Computed values

At the DFT-r2SCAN level, the (10-10) facet of trigonal C2TiW in No. 157 (5.9 Å film) shows a work function φ of 5.11 eV.